Simulation summary

crystal  space group  functional  volume [Å³ per atom]
Th₂NAsO  P2/m, #10  r²SCAN  20.0